Within DFT-r2SCAN, Zr2GeSb (space group R-3m, No. 166) is found to have a plasma frequency of 4.14 eV, a rms Fermi velocity of 5.51 ×10⁵ m/s, a resistivity times mean free path of 16.3 ×10⁻¹⁶ Ω m², a lowest plasma frequency of 2.65 eV, a highest plasma frequency of 4.71 eV and a resistivity times mean free path along best axis of 12.8 ×10⁻¹⁶ Ω m².